rev-vdW-DF2 gives 3R-TaSe2 (R3m) (at 6 GPa) a density of states within about 0.2 eV of the Fermi level of 0.776 states/eV per atom and a mean Fermi velocity of 2.925 10⁵ m/s.

HSEsol predicts that MgPd5 (P-62m) has a density of states within about 0.2 eV of the Fermi level of 0.757 states/eV per atom.

revTPSS predicts that Mg2Pt3Si (R-3m, #166) has a density of states within about 0.2 eV of the Fermi level of 0.254 states/eV per atom.

PBEsol gives HfTiV4 (F-43m, #216) a density of states within about 0.2 eV of the Fermi level of 2.266 states/eV per atom.

r2SCAN predicts that BaCrNiAs2 (I-4m2, #119) (at 16 GPa) has a density of states within about 0.2 eV of the Fermi level of 0.273 states/eV per atom, a spin polarisation near the Fermi level of 82.73 % and a largest spin moment on one atom of 2.478 μB.

LDA predicts that TaVMoRu (P4mm, #99) has a density of states within about 0.2 eV of the Fermi level of 0.484 states/eV per atom and a mean Fermi velocity of 3.755 10⁵ m/s.

BLYP gives SrCaPtAu (F-43m, #216) a density of states within about 0.2 eV of the Fermi level of 0.505 states/eV per atom and a mean Fermi velocity of 6.543 10⁵ m/s.

PBEsol+SOC predicts that La3CSn (Pm-3m) has a density of states within about 0.2 eV of the Fermi level of 0.536 states/eV per atom.

HSE06 predicts that MgSn2ZnTe4 (C2/m, #12) has a density of states within about 0.2 eV of the Fermi level of 0.104 states/eV per atom.

r2SCAN+rVV10 predicts that Au2AgZn (P4/mmm, #123) (at 6 GPa) has a density of states within about 0.2 eV of the Fermi level of 0.248 states/eV per atom and a mean Fermi velocity of 11.28 10⁵ m/s.

SCAN+rVV10 gives Au2Sn (P4/nmm) a density of states within about 0.2 eV of the Fermi level of 0.304 states/eV per atom.

r2SCAN predicts that Sc4Ru3In (P4/mmm, #123) has a density of states within about 0.2 eV of the Fermi level of 0.531 states/eV per atom.

SCAN+rVV10 gives Al3Ge (Fm-3m, #225) (remark: doubtful: the k-mesh, or the interpolation on it, may be too coarse) a density of states within about 0.2 eV of the Fermi level of 0.353 states/eV per atom and a mean Fermi velocity of 13.31 10⁵ m/s.

optB86b-vdW predicts that Cd4SnTe5 (I4/mmm) has a density of states within about 0.2 eV of the Fermi level of 0.326 states/eV per atom.

AM05 gives WC-type NbN (-2% uniaxial strain along [11-20]) a density of states within about 0.2 eV of the Fermi level of 0.113 states/eV per atom, an energy relative to the unstrained cell of 7.156 meV/atom and a uniaxial stress, positive in tension of -11.17 GPa.

GAM gives Au3ZnAl2 (P4/mmm) (on the lattice of Ni3ZnAl2) a density of states within about 0.2 eV of the Fermi level of 0.182 states/eV per atom.